Computed values

| crystal | symmetry | case | functional | highest phonon energy [meV] |
|---|---|---|---|---|
| GaZr3N2 | P63/mmc | - | r²SCAN | 64 |
| In2AuCa | Cmcm | - | r²SCAN | 23 |
| Zn2Rh3Hf | P-3m1 | - | PBEsol + spin-orbit coupling | 29 |
| IrSrP | P213 | - | PBEsol + spin-orbit coupling | 52 |
| Ti6Sn2As | P-62m | - | r²SCAN | 46 |
| Zn2Ba | C2/c | - | r²SCAN | 17 |
| Zn7MgSr2 | P-4m2 | - | r²SCAN | 30 |
| Al7Au3Tm | R-3c | - | r²SCAN | 46 |
| Zr2Mo2C3 | C2/m | - | r²SCAN | 89 |
| Cu2TiP2 | P-3m1 | - | r²SCAN | 48 |
| Ir2Ta5Ti | P-4m2 | - | PBEsol + spin-orbit coupling | 43 |
| chalcopyrite MgGeAs2 | - | n-type conduction | PBEsol on HSE06 bands | 39 |
| Ti2Ni-type PdMg2 | - | - | r²SCAN | 39 |
| monoclinic CoGe | - | - | r²SCAN | 48 |
| ZnAuCuNi | Pmmm | - | r²SCAN | 30 |
| Ni3Ti-type Pd3Zr | - | - | r²SCAN | 26 |
| Rh2YSi2 | I4/mmm | - | r²SCAN | 61 |
| CsCl-type ZnY | - | - | r²SCAN | 22 |
| Ni9Ti2Zr | R-3m | - | r²SCAN | 38 |
| orthorhombic NiGe | Pnma | - | r²SCAN | 35 |
| Mg2RhAu | P4/mmm | - | PBEsol + spin-orbit coupling | 44 |
| Ni4Y3B4C3 | I4/mmm | - | r²SCAN | 160 |
| YCd3 | Cmcm | - | r²SCAN | 20 |
| AlRh4Mg2Ge | P4/mmm | - | r²SCAN | 47 |